Simulation summary

tetragonal Ca1 Cu2 Sn1 (P4/mmm, tetragonal), at the lattice parameters of CaPd2Sn by HSE06 hybrid DFT => calculated energy gap 0.0 eV